Q: What does DFT-HSE06 give for O on C's site next to interstitial H in 3C-SiC [F-43m] (in its lowest form at each charge) (remark: the pair may not be bound; not checked against measurements)?
A: The ΔE_form at ε_vol = -1.5% (hydrostatic), q = +3, EF at VBM is 25 meV, the ΔE_form at ε_vol = +1.5% (hydrostatic), q = +3, EF at VBM is -28 meV, the formation energy relative to the unstrained crystal at -2% biaxial strain in the (001) plane, most stable orientation, defect charge +3, Fermi energy at the valence band edge is 253 meV, the formation energy relative to the unstrained crystal at +2% biaxial strain in the (001) plane, most stable orientation, defect charge +3, Fermi energy at the valence band edge is 328 meV, the change in defect formation energy at -1% strain under uniaxial stress along [110] for charge state +3, most favorable orientation, Fermi level at the VBM is 188 meV and the change in defect formation energy at +1% strain under uniaxial stress along [110] for charge state +3, most favorable orientation, Fermi level at the VBM is 67 meV.

Q: What does DFT-HSE06 give for the (N_O–Al_Hf) defect complex in hafnium(IV) oxide (HfO2) [Pca2_1] (lowest formation energy configuration for each q) (remark: the supercell may bias an open shell's anisotropy; not checked against measurements)?
A: The ΔE_form at ε_vol = -1.5% (hydrostatic), q = -1, EF at VBM is -23 meV, the ΔE_form at ε_vol = +1.5% (hydrostatic), q = -1, EF at VBM is 11 meV, the ΔE_form (-2% biaxial strain, (001) plane, q = -1, EF at VBM) is -154 meV, the ΔE_form (+2% biaxial strain, (001) plane, q = -1, EF at VBM) is 1 meV, the strain-induced shift in formation energy for charge state q = -1 with EF at the valence band maximum, uniaxial stress along [100], ε = -1% is -7 meV and the strain-induced shift in formation energy for charge state q = -1 with EF at the valence band maximum, uniaxial stress along [100], ε = +1% is -8 meV.

Q: What does DFT-HSE06 give for Li on Ga's site next to interstitial H in beta-Ga2O3 [C2/m] (in its lowest form at each charge) (remark: not checked against measurements)?
A: The ΔE_form at ε_vol = -1.5% (hydrostatic), q = -1, EF at VBM is 24 meV, the ΔE_form at ε_vol = +1.5% (hydrostatic), q = -1, EF at VBM is -32 meV, the ΔE_form (-2% biaxial strain, (001) plane, q = -1, EF at VBM) is 76 meV, the ΔE_form (+2% biaxial strain, (001) plane, q = -1, EF at VBM) is -201 meV, the strain-induced shift in formation energy for charge state q = -1 with EF at the valence band maximum, uniaxial stress along [100], ε = -1% is 30 meV and the strain-induced shift in formation energy for charge state q = -1 with EF at the valence band maximum, uniaxial stress along [100], ε = +1% is -32 meV.

Q: What does DFT-HSE06 give for the (V_N–O_N) defect complex in wurtzite aluminium nitride [P6_3mc] (lowest formation energy configuration for each q) (remark: not checked against measurements)?
A: The hydrostatic strain-induced shift in formation energy for charge state q = 0 at ΔV/V = -1.5% is -9 meV, the hydrostatic strain-induced shift in formation energy for charge state q = 0 at ΔV/V = +1.5% is -2 meV, the E_form(ε_biax = -2%) − E_form(ε_biax = 0), (001) plane, q = 0 is -218 meV, the formation enthalpy change of the defect in charge state 0 with uniaxial loading along [100] to -1% strain, preferred orientation is -85 meV and the formation enthalpy change of the defect in charge state 0 with uniaxial loading along [100] to +1% strain, preferred orientation is -41 meV.

Task: estimate the DFT-HSE06 result for As_Si in alpha-quartz silicon(IV) oxide [P3_221] (lowest formation energy configuration for each q) (remark: not checked against measurements).
Answer: ΔE_form at ε_vol = -1.5% (hydrostatic), q = +1, EF at VBM -28 meV, ΔE_form at ε_vol = +1.5% (hydrostatic), q = +1, EF at VBM 33 meV, ΔE_form (-2% biaxial strain, (001) plane, q = +1, EF at VBM) -82 meV, ΔE_form (+2% biaxial strain, (001) plane, q = +1, EF at VBM) 106 meV, change in defect formation energy at -1% strain under uniaxial stress along [100] for charge state +1, most favorable orientation, Fermi level at the VBM -23 meV and change in defect formation energy at +1% strain under uniaxial stress along [100] for charge state +1, most favorable orientation, Fermi level at the VBM 27 meV

Task: estimate the DFT-HSE06 result for the (N_i–P_N) defect complex in alpha-gallium mononitride (lowest formation energy configuration for each q) (remark: not checked against measurements).
Answer: hydrostatic strain-induced shift in formation energy for charge state q = 0 at ΔV/V = -1.5% 411 meV, hydrostatic strain-induced shift in formation energy for charge state q = 0 at ΔV/V = +1.5% -400 meV, E_form(ε_biax = -2%) − E_form(ε_biax = 0), (001) plane, q = 0 859 meV, E_form(ε_biax = +2%) − E_form(ε_biax = 0), (001) plane, q = 0 -852 meV, formation enthalpy change of the defect in charge state 0 with uniaxial loading along [100] to -1% strain, preferred orientation 71 meV and formation enthalpy change of the defect in charge state 0 with uniaxial loading along [100] to +1% strain, preferred orientation -184 meV

Q: What does DFT-HSE06 give for the (V_Al–N_O) defect complex in sapphire (aluminum(III) oxide) (lowest formation energy configuration for each q) (remark: the supercell may bias an open shell's anisotropy; not checked against measurements)?
A: The ΔE_form at ε_vol = -1.5% (hydrostatic), q = -3, EF at VBM is 205 meV, the ΔE_form at ε_vol = +1.5% (hydrostatic), q = -3, EF at VBM is -219 meV, the ΔE_form (-2% biaxial strain, (001) plane, q = -3, EF at VBM) is 93 meV, the ΔE_form (+2% biaxial strain, (001) plane, q = -3, EF at VBM) is -856 meV, the change in defect formation energy at -1% strain under uniaxial stress along [100] for charge state -3, most favorable orientation, Fermi level at the VBM is 8 meV and the change in defect formation energy at +1% strain under uniaxial stress along [100] for charge state -3, most favorable orientation, Fermi level at the VBM is -154 meV.